Calculated properties

Task: estimate the DFT-PBEsol result for the band of the bend of OH bonded to Si (mixed with the Si-O stretch of OH bonded to Si; the lower in wavenumber of 2 such; 3 modes per cell) at the reacting site after the step Hf-O-H* + TiCl4 → Hf-O-TiCl3* + HCl (earlier: HfCl4 binds at O-H and loses Cl as HCl, then H2O replaces the grafted group's Cl with OH, releasing HCl (three times)) on α-cristobalite SiO2(101) with 4.9 single silanols per nm² (1.6 nm² cell) (remark: not checked against measurements; the product may have lower forms; rough, from few k-points).
Answer: infrared intensity per cell, sum of the two in-plane polarizations 280 km/mol

Task: estimate the HSE06//r2SCAN+rVV10 result for the reaction HF(g) → HF(surface, split or whole) on GaN(10-10), with one F on each top Ga and one H on each top N, after adsorbing 8.1 HF per nm² (0.99 nm² cell) (remark: not checked against measurements; a rebuilt layer, which a real surface needn't reach).
Answer: average reaction energy from zero to this coverage -0.63 eV and mean energy change of the reaction on going from 6.1 nm⁻² to this coverage -0.64 eV

Q: What does r2SCAN+rVV10//rev-vdW-DF2 give for the reaction Ru(hfac)2(CO)2* → Ru(hfac)2(CO)* + CO* on Ru(0001) precovered with 13.2 Al per nm² (1.59 nm² cell, hfac: hexafluoroacetylacetonate) (remark: the same calculation in rev-vdW-DF2 missed its lab check on clean surfaces' barriers; the surface itself rearranges; an adsorbed state may be short-lived; the search may have missed a lower arrangement of the layer)?
A: The forward activation barrier from the adsorbed reactant is 0.13 eV.

Task: estimate the r2SCAN ΔSCF on r2SCAN+rVV10 geometries result for a C atom (in C6H18N3Sn; bonded to 3 H and N; one of 6 alike) of the adsorbed product of the step Sn(NMe2)4 → Sn(NMe2)3* + NMe2* on clean TiN(100) slab (at a coverage of 0.86/nm²) (remark: its lab check passed, but had no case like this; the product may have lower forms; the hole is probably overscreened in this small cell).
Answer: C 1s binding energy (referenced to the Fermi level, calibrated to one measured line) 286.36 eV

Q: What does DFT-r2SCAN give for Na migration by the vacancy mechanism in Ni2Al3 (P-3m1) (on Ni's site, paired with a vacancy of Ni)?
A: The Na magnetic moment at the saddle point is 0 μB, the relaxation volume ΔV$_{rel}$ at the transition state is 12.8 Å³, the nearest sodium-aluminum distance at the transition state is 2.62 angstrom and the nearest sodium-nickel distance at the transition state is 2.63 angstrom.

Q: What does optB88-vdW//rev-vdW-DF2 give for BH$_3$* → BH$_2$* + H* on Mo(321) precovered with 10.8 F/nm² (cell cross-section 1.11 nm^2) (remark: the same calculation in rev-vdW-DF2 missed its lab check on clean surfaces' barriers)?
A: The reverse barrier height, E$_b$,rev, from products at infinite separation on the surface is 0.23 eV and the TS energy shift, covered minus clean surface, gas-referenced is 1.44 eV.

Task: estimate the r2SCAN molecular dynamics result for the recoil ejection of HfCl(OH2) from the surface of amorphous HfO2 with 6.7 OH per nm², then modified (added HCl: 3.3 per nm²) (kick along the outward normal to the group fragment of 1 Hf, 1 Cl, 1 O and 2 H as a whole, which has 5 Hf-O bonds to the surface and whose Hf lies 2.37 Å below the highest atom, 1.19 nm² cell at 0 K, one trajectory after a recoil of 11.6 eV, the departing fragment being the kicked atoms with any ligands that hung on them, less any that have broken away) (remark: may be off, as the trajectory didn't conserve energy well; a learned potential made the glass).
Answer: restoring force acting on the outgoing fragment, t = 283.3 fs 1.79 eV/Å, restoring force acting on the outgoing fragment, t = 380.8 fs 1.12 eV/Å and restoring force acting on the outgoing fragment, t = 430.3 fs -0.36 eV/Å

Task: estimate the ωB97X-D3(BJ) result for the gas-phase conversion of WF$_6$ to WBrF$_5$ via protonolysis by HBr with release of HF.
Answer: activation entropy at 298 K and 1 bar relative to the separated reactants on the singlet surface -129.7 J/(mol K) and zero-point vibrational energy contribution to the enthalpy of activation from separated reactants along the singlet path 1.6 kJ/mol

Q: What does optB88-vdW//rev-vdW-DF2 give for CH$_3$O(a) → HCHO(a) + H(a) on the Al-terminated (100) face of NiAl (remark: the same calculation in rev-vdW-DF2 missed its lab check)?
A: The forward activation barrier from the adsorbed reactant is 1.41 eV.

Q: What does DFT-r2SCAN give for an O vacancy with added F near the interface of SiO2 on the polar faces of 4H-SiC (model 3) (0.8 Å into a-SiO$_2$ from interface 1, SiO$_2$/4H-SiC(0001) (Si face)) (remark: one site in one model; the passivant doesn't stay bonded at the defect; not checked against measurements)?
A: The binding energy (positive if bound) relative to interstitial F 3.1 Å into the amorphous SiO2 (Fermi level at mid-gap of 4H-SiC) is 1.26 eV and the binding energy (positive if bound) relative to interstitial F 3.1 Å into the amorphous SiO2 (Fermi level at the CBM of 4H-SiC) is 0.68 eV.

Task: estimate the transition-state theory on r2SCAN+rVV10 result for the reaction Al-O + H2 → Al-H + H-O of one molecule with one Al-O bond in Al$_2$SiO$_5$ with an amorphous structure (a single typical 1.74 Å bond between the attacked Al (bound to 4 O) and the leaving O (bound to 3 Al, angles to the bond 100° and 129°)) (remark: not checked against measurements; a learned potential made the glass; other bonds change too; may be several orders of magnitude too high; the search is unsure in glasses with a metal; the attacked bond doesn't fully break; a higher saddle may lie on the way; no tunnelling or back reaction).
Answer: log10 of the rate constant in s⁻¹ from the pre-reaction complex at 25 °C -11.4 and common logarithm of the rate per bond in s⁻¹ at sorption equilibrium with 1 bar of gas at 25 °C -38.6

Q: What does DFT-r2SCAN give for an O atom (bonded to 1 In, 1 Ga and 2 Zn at 1.88 to 2.18 Å) in amorphous 1:3:6 indium-gallium-zinc oxide (defect-free quenched configuration #5) (remark: such values missed their lab check; a learned potential made the glass)?
A: The NQCC C_Q for ¹⁷O is 2.29 MHz and the asymmetry parameter of the nuclear quadrupole interaction is 0.49.

Task: estimate the LAK with a full core hole on r2SCAN geometries result for an O atom (of a hydroxyl; neighbours In at 2.10 Å (which has 5 O), In at 2.17 Å (5 O), In at 2.27 Å (6 O); H at 0.997 Å; 1.0 Å from the defect) at interstitial H (charge +1; as a hydroxyl; nearest metals In at 2.4 Å, In at 2.5 Å, Ga at 2.6 Å, In at 2.8 Å and In at 3.0 Å) in amorphous In-Ga-Zn oxide (In:Ga:Zn = 2:1:1) (remark: such values missed their lab check; a learned potential made the glass).
Answer: O K-edge NEXAFS onset shift referenced to the same atom without the defect 2.32 eV and ΔE$_{centroid}$ (O K-edge XAS, relative to the same atom without the defect) 1.06 eV

Q: What does DFT-HSE06 give for C_O-H complex near the a-Al$_2$O$_3$/a-InGaZnO$_4$ interface (in the amorphous InGaZnO$_4$, 6.3 Å away from interface 2) (remark: one site in one model; the defect moves or rebonds away from this site; an unsure charge correction; its depth differs with its charge; the passivant doesn't stay bonded at the defect; not checked against measurements)?
A: The H binding energy with E$_F$ at the valence band edge of a-InGaZnO$_4$ (free-atom reference, positive = bound) is 4.83 eV, the binding energy with respect to atomic H (positive = exothermic binding) at E$_F$ = E$_V$ + E$_g$/2 of amorphous InGaZnO$_4$ is 3.52 eV and the hydrogen binding energy (positive when bound, relative to the free atom) for E$_F$ at the bottom of the conduction band of amorphous InGaZnO$_4$ is 2.21 eV.

Q: What does r2SCAN+rVV10 give for an isolated TiO$_2$(101) slab of 6 cation layers cleaved from bulk anatase (I41/amd) (2×1, bare, 1 Sr for Ti and 1 O vacancy per cell (39 Å²), dopants in the cation layer just beneath the outermost one) (remark: not checked against measurements)?
A: The solution energy (taking up rock-salt SrO and giving off rutile TiO2) is 0.903 eV per Sr and the vacuum-level step change ΔΔE_vac (doped minus undoped, dopant side minus opposite side) is 0.28 eV.

Task: estimate the rev-vdW-DF2//r2SCAN+rVV10 result for the ligand transfer F* + GaCl3 → Cl* + GaFCl2, which hands Cl to a top Zr atom (originally bonded to 6 F) on ZrF$_4$ (β polymorph), (100) surface (1.54 nm^2 surface supercell) (remark: not checked against measurements).
Answer: ΔE$_{ads}$ before reaction (negative if bound) -0.93 eV, reaction energy at infinite separation of both reactants and products 0.62 eV, reaction energy to the adsorbed products, referenced to the separated reactants, excluding desorption -0.51 eV and energy change on desorption of the gaseous product 1.13 eV